Calculated properties

We ran MACE-MPA-0 (machine-learned potential) on Sc2Si3 in Imm2, no. 44 and found that its heat of formation is -0.55 eV/atom.
We ran DFT (LDA) on BaSr2SnO in P4/mmm, no. 123 and found that its heat of formation is -1.68 eV/atom.
When NiFe3 in Pmmm, no. 47 is calculated with BLYP (remark: doubtful: it includes the strain energy of another functional's geometry), the heat of formation is 0.07 eV/atom.
We ran DFT (LDA) on Ta2CuAl in I4/mmm, no. 139 and found that its heat of formation is -0.09 eV/atom.
When LaPdZnGe2 in I-4m2 is calculated with DFT-PBEsol, the heat of formation is -0.76 eV/atom.
We ran DFT-PBEsol on MgCd2Zn3Se6 in P3m1 and found that its heat of formation is -0.70 eV/atom.
We ran DFT (r2SCAN) on SrCaZn in P4/nmm, no. 129 and found that its heat of formation is -0.10 eV/atom.
When Cd2ScZn in F-43m, no. 216 is calculated with PET-OMat-S (machine-learned potential), the heat of formation is -0.21 eV/atom.
When Ta2Ni3Rh in R-3m, no. 166 is calculated with SevenNet-l3i5 (machine-learned potential), the heat of formation is -0.27 eV/atom.
When SiGe3C4 in P-43m is calculated with DFT-PBEsol, the heat of formation is 0.21 eV/atom.
We ran LAK on LuPd4In in F-43m, no. 216 (remark: doubtful: it includes the strain energy of another functional's geometry) and found that its heat of formation is -0.53 eV/atom.
When MgPtAgIn in F-43m is calculated with DFT (r2SCAN), the heat of formation is -0.49 eV/atom.
We ran vdW-DF3-opt1 on Sc3ZrSn2 in P-4m2, no. 115 (remark: doubtful: it includes the strain energy of another functional's geometry) and found that its heat of formation is -0.60 eV/atom.
When NaAg2ScCl6 in R3 is calculated with DFT-PBEsol, the heat of formation is -1.42 eV/atom.
When HfAuAl in P-6m2, no. 187 is calculated with SCAN (remark: doubtful: it includes the strain energy of another functional's geometry), the heat of formation is -0.75 eV/atom.
When In3Ga2AlP6 in Pmm2, no. 25 is calculated with DFT-PBEsol, the heat of formation is -0.32 eV/atom.
We ran DFT (r2SCAN) on Au2CuPSe4 in I-4, no. 82 and found that its heat of formation is -0.02 eV/atom.
When TaMo2 in Cmmm, no. 65 is calculated with PET-OMAD-S (machine-learned potential), the heat of formation is -0.13 eV/atom.
When Ti2MoSi6 in C222, no. 21 is calculated with DFT (LDA) (remark: doubtful: it includes the strain energy of another functional's geometry), the heat of formation is -0.65 eV/atom.
We ran MACE-MPA-0 (machine-learned potential) on TiV3C2P2 in P3m1, no. 156 and found that its heat of formation is -0.79 eV/atom.
We ran MACE-MPA-0 (machine-learned potential) on Tl3InP2Bi2 in C2, no. 5 and found that its heat of formation is 0.14 eV/atom.
We ran DFT (LDA) on ZrW3S7Se in P3m1, no. 156 and found that its heat of formation is -0.88 eV/atom.
When Rb3ClI2 in P-3m1 is calculated with TM, the heat of formation is -1.82 eV/atom.
We ran BEEF-vdW on SrGeF6 in Fm-3m, no. 225 and found that its heat of formation is -3.15 eV/atom.